First-principles data

HSE06 hybrid DFT gives ordered LiTa0.5Nb0.5O3 (Imm2) a computed lowest direct bandgap of 4.131 eV and a directionally averaged hole effective mass (harmonic mean) of 1.548 m_0.
HSEsol predicts that orthorhombic Cr2B (+2.4% biaxial strain in the (001) plane) has an average DOS within approximately ±0.4 eV of the Fermi level of 0.499 states/eV per atom.
PET-OMat-S (machine-learned potential) predicts that MgZrBi (P4/nmm) has a min. optical phonon freq. at Γ (imag. as negative) of 57.89 cm^-1.
PET-OMat-S (machine-learned potential) gives SrBaBi (I4/mmm) (remark: without LO-TO splitting) a highest optical phonon frequency at Γ of 110 cm^-1.
MS2 predicts that AlB2-type TaB2 (P6/mmm) has an average DOS within approximately ±0.2 eV of the Fermi level of 0.327 states/eV per atom and a mean magnitude of the group velocity on the Fermi surface of 9.022 10⁵ m/s.
DFT (PBEsol) gives Fe6BSi2 (P-62m) (+3% biaxial strain in the (0001) plane) a net magnetization of 1.32 Bohr magnetons per atom.
r2SCAN meta-GGA gives Ba2SnO2Te2 (P21/m) a mass density of 4.779 g/cc, a mean nearest-neighbor separation of 2.383 angstrom, a unit-cell parameter a of 7.561 angstrom, a cell length b of 6.391 angstrom and an average distance from the Te site to its first coordination shell of 2.733 angstrom.
vdW-DF-C09 gives Mg2Zn4SeTe5 (P3m1) a mean atomic volume of 29.5 Å3/atom.
DFT-LDA gives SrAu2GeTe4 (I222) an E_f of -0.42 eV/atom.
PBEsol+DMFT gives La2Ir3NiP4 (P-4m2) a largest paramagnetic-state d-shell local moment at long times of 0.120 Bohr magnetons, a highest instantaneous on-site magnetic moment of the d electrons of 0.996 Bohr magnetons and a mass enhancement factor of 1.097.
HSE06 hybrid DFT gives RhCo7 (P-6m2) (+1.2% biaxial strain in the (11-20) plane) a computed electronic band gap of 0.00 eV.
DFT (PBEsol) predicts that Mn5Fe2Pt3 (P4/mmm) (on the lattice of Mn5Fe2Ni3) has a net magnetization of 1.68 Bohr magnetons per atom.
HSE06+D3(BJ) predicts that Mo3S5Se (P3m1) has a computed electronic band gap of 1.10 eV.
r2SCAN meta-GGA predicts that LiLuO2 (I41/amd) has a computed lowest direct bandgap of 4.725 eV.
HSE06 hybrid DFT predicts that ZnGa2S2TeSe (P1) has a computed lowest direct bandgap of 2.505 eV and a median optical excitation energy of 6.319 eV.
r2SCAN meta-GGA predicts that Sc3Ni2Cu (P-3m1) (-2.4% biaxial strain in the (0001) plane) has an average DOS within approximately ±0.4 eV of the Fermi level of 0.644 states/eV per atom, a ΔE vs. the undeformed cell of 11.20 meV per atom and a ⟨σ∥⟩ (tension positive) of -4.669 GPa.